1. bilayer In2S3 in the α-In2Se3 structure with oppositely polarized layers (tetrahedral sides inward, AcBbA BcCaB stacking), sites lettered from the bottom, anions in capitals, doped by two symmetric gates, carriers at 300 K, atoms held fixed: r2SCAN+rVV10 (remark: not checked against measurements) carrier fraction in layer 1 (counted from the bottom) at 3×10¹³ cm⁻² hole doping 0.51, carrier fraction in layer 2 (counted from the bottom) at 3×10¹³ cm⁻² hole doping 0.49, carrier fraction in layer 1 (counted from the bottom) at 1×10¹³ cm⁻² hole doping 0.54, carrier fraction in layer 2 (counted from the bottom) at 1×10¹³ cm⁻² hole doping 0.46, carrier fraction in layer 1 (counted from the bottom) at 0.3×10¹³ cm⁻² hole doping 0.59, carrier fraction in layer 2 (counted from the bottom) at 0.3×10¹³ cm⁻² hole doping 0.41
2. W(110) (clean surface), Cl atom (bonded to 3 W of the surface) of the adsorbed product of the step HfCl4 → HfCl3* + Cl*, coverage 0.88 per nm²: r2SCAN on r2SCAN+rVV10 geometries (remark: the product may have lower forms) ground-state Bader charge of Cl -0.64 e, atoms-in-molecules (AIM) charge on Cl with the core vacancy present and its charge counted -0.13 e, core-hole-induced increase in the adsorbate's Bader electron count (overestimates CT) 0.54
3. amorphous multicomponent oxide with In, Ga and Zn cations in a mole ratio of 2:1:2, In atom (bonded to 5 O; 3.61 Å from the defect) at interstitial H (charge -1; as a hydroxyl; nearest metals Zn at 2.3 Å, Zn at 2.4 Å, In at 2.5 Å, In at 2.7 Å and In at 3.3 Å): DFT (r2SCAN) (remark: such values missed their lab check, which had only other elements; a learned potential made the glass; metals trap two of the electrons, and in HSE06 such forms are almost never as stable as charge +1; includes a lasting rearrangement of the glass) C_Q (e²qQ/h) of ¹¹⁵In 197 MHz, η_Q 0.68
4. monoclinic ZrO2 (space group P21/c), vacancy of O next to interstitial H, in its lowest form at each charge: DFT (r2SCAN) (remark: not checked against measurements) relaxation volume for q = -1, E_F at the VBM 2.4 Å3, V_rel (q = -1, E_F = CBM) 2.2 Å3, biaxial strain coefficient of the formation energy ((001) plane, tensile strain positive) in charge state -1, Fermi energy at the valence-band maximum -67 meV/%, dE_f/dε (uniaxial stress ∥ [100], tensile ε > 0, q = -1, E_F = E_VBM) -81 meV/%